{"formula": "C dangling bond (backed by three Si, a C adatom on the hollow site) with added H near the interface of SiO2 on the polar faces of 4H-SiC (model 3)", "case": "0.4 Å into a-SiO2 from interface 1, SiO2/4H-SiC(0001) (Si face)", "xc": "TASK", "remark": "one site in one model; shallow levels aren't counted; a lower structure may be missing", "stable net charge throughout the forbidden gap of the 4H polytype of SiC [e]": 0.00}